Calculated properties

We ran LDA on ordered In0.5Ga0.5Se (Pm) (remark: doubtful: it includes the strain energy of another functional's geometry) and found that its formation energy is -0.5 eV/atom.